First-principles data

sapphire (Al2O3), aluminum-site copper, Q = 0, S = 1, ~C3
functional: PBEsol on HSE06 geometries
net unpaired spin on all aluminum atoms combined: 0.01 electrons
net unpaired spin on all copper atoms combined: 0.93 electrons
net unpaired spin on all oxygen atoms combined: 1.06 electrons